First-principles data

formula & symmetry & case & method & electron affinity [eV] \\
\hline
(010)-oriented CdZn₄S₂Te₃ surface & Cm & 8.3 Å thick layer & WC & 3.49 \\